DFT results

[LDA] TiTaFeNi (F-43m, cubic): mean atomic volume = 13.0 Å3/atom
[optB86b-vdW] Hf5NbC3 (P31m, trigonal): E_f = -0.67 eV atom⁻¹